Crystal  Symmetry  Case  Method  Result
Ti3S4SeTe  P3m1  at 2 GPa  LDA  density of states within about 0.2 eV of the Fermi energy 0.338 states/eV per atom
rhombohedral Nb7Ni6  R-3m, #166  under an applied pressure of 5 GPa  GGA-PBEsol  mean atomic volume 13.7 Å^3/atom
hexagonal Fe3As  P63/mmc, #194  120-degree spin ordering  GGA-PBEsol  density of states within about 0.2 eV of the Fermi energy 1.529 states/eV per atom; highest spin magnetic moment among all atomic sites 1.470 Bohr magnetons
orthorhombic NaAgSe  Cmme, #67  -  N12  enthalpy of formation -0.48 eV per atom